With RPBE//rev-vdW-DF2, we obtain for the reaction Ni(CH2CHCH2)(Cp)* → Ni(CH2CHCH2)* + (Cp)* on Ni-terminated δ-Ni2Si(100) (axes b < a < c) precovered with 22.9 Ni per nm² (A = 1.05 nm²) (remark: an adsorbate's ring lies on the surface, and has nearly left its metal; an adsorbed state may be short-lived; the program warned about an electronic state) a barrier height from the adsorbed reactant to the transition state of 0.22 eV. With r²SCAN+rVV10, we obtain for the reaction O-H* + MoO2Cl2 → O-MoO2Cl* + HCl (first ligand exchange) on hydroxylated wurtzite ZnO(10-10), with 3.0 terminal OH, 3.0 bridging OH and 3.0 H2O per nm² (simulation cell of area 1.34 nm²) (remark: other bonds change too) a position of the slab's highest filled level on the vacuum scale following the reaction and release of any volatile product of -7.03 eV, a slab ε_LUMO referenced to the vacuum level (after the step, any evolved gas removed) of -5.24 eV and a change in outward dipole moment per cell from the pre-reaction to the post-reaction surface (any gaseous product removed) of -0.87 e Å. With RPBE on r²SCAN geometries, we obtain for vacancy-mediated migration of Ti in aluminium (Fm3̄m, No. 225) (substituting for Al, as a complex with a vacant Al site) (remark: not checked against measurements) a migration energy for three-dimensional diffusion of 1.45 eV, a highest saddle-point energy for solute jumps, relative to the most stable solute–vacancy pair of 1.45 eV and a vacancy–solute binding energy, positive for attraction of 0.06 eV. With r²SCAN+rVV10, we obtain for the band of the symmetric Ru-F stretch of F bonded to three Ru (2 modes per cell) at the reacting site after the step WF5* → WF4* + F* (earlier: WF6 dissociates at its bond to F) on pristine Ru(0001) slab (simulation cell of 1.0 nm²) (remark: the product may have lower forms) an average length of the stretching bonds of 2.243 Å and a bond-parallel Cartesian force constant k_∥ between the two bonded atoms of 2.2 eV/Å².